In₆P₂As₃Sb [P2/m] / r2SCAN meta-GGA / density of states within about 0.4 eV of the Fermi energy 0.424 states/eV per atom / G_Hill 31.96 GPa / VRH Young's modulus 83.43 GPa / Voigt-Reuss-Hill Poisson ratio ν_VRH 0.305 / v_L (polycrystal) 4.166 km/s / v_t (polycrystal) 2.205 km/s
xifengite (Fe₅Si₃), Pd substituting for Si, 16.7% Pd-doped / r2SCAN meta-GGA / density of states within about 0.4 eV of the Fermi energy 0.613 states/eV per atom / spin polarization near the Fermi level -52.34 % / total spin magnetic moment of the cell 21.8 μB / largest local spin magnetic moment μ_spin 2.744 μB
Zr₂Rh₃Si [R-3m], neutral Rh-on-Si antisite defect, calculated in a cell of 24 atoms / HSE06 hybrid DFT / density of states within about 0.4 eV of the Fermi energy 0.476 states/eV per atom
TiMo₃S₇Se [Pm], neutral missing S atom (site 4 of 7), calculated in a cell of 24 atoms / DFT-LDA / density of states within about 0.4 eV of the Fermi energy 0.198 states/eV per atom
CaNbPd₆ [P4/mmm], Mg substituting for Ca, substituted fraction x = 1/4 / DFT (PBEsol) / density of states within about 0.4 eV of the Fermi energy 0.513 states/eV per atom
dimolybdenum carbide (Mo₂C) [P-31m] / HSE06 hybrid DFT / density of states within about 0.4 eV of the Fermi energy 0.510 states/eV per atom
Ag₄Zn₂Al [Cmmm], Sn substituting for Al, substituted fraction x = 1/4 / r2SCAN meta-GGA / density of states within about 0.4 eV of the Fermi energy 0.261 states/eV per atom
HfPdCu [P4/nmm], neutral H interstitial defect, calculated in a cell of 24 atoms / HSE12s / density of states within about 0.4 eV of the Fermi energy 0.240 states/eV per atom
SrAu₆Ga₂ [C2/m] / r2SCAN+SOC / density of states within about 0.4 eV of the Fermi energy 0.337 states/eV per atom
Pt2Si3 [P63/mmc], Rh substituting for Si (6-fold site), 1 in 18 / DFT (PBEsol) / density of states within about 0.4 eV of the Fermi energy 0.329 states/eV per atom
BaAl2Ge2 [I4/mmm], Si substituting for Ge, 1 in 10 / SOGGA / density of states within about 0.4 eV of the Fermi energy 0.252 states/eV per atom
Pd₈AuSn₆ [R-3], neutral missing Sn atom, calculated in a cell of 30 atoms / DFT-LDA / density of states within about 0.4 eV of the Fermi energy 0.427 states/eV per atom
A15 V₃Pt / AM05 / density of states within about 0.4 eV of the Fermi energy 1.243 states/eV per atom
FeNi₂InC [P4/mmm], neutral In-on-Fe antisite defect, calculated in a cell of 30 atoms / r2SCAN meta-GGA (remark: not the ground state) / density of states within about 0.4 eV of the Fermi energy 0.379 states/eV per atom / spin polarization near the Fermi level -1.62 % / total spin magnetic moment of the cell 10.2 μB / largest local spin magnetic moment μ_spin 2.293 μB
Ti2ZnGa [P4/mmm], Li substituting for Ga, 1 in 8 / r2SCAN+SOC / density of states within about 0.4 eV of the Fermi energy 0.833 states/eV per atom
TiCr₂ [Fd-3m], Fe substituting for Ti, substituted fraction x = 1/8 / DFT (PBEsol) / density of states within about 0.4 eV of the Fermi energy 0.804 states/eV per atom / spin polarization near the Fermi level 13.00 % / total spin magnetic moment of the cell 2.867 μB / largest local spin magnetic moment μ_spin 2.214 μB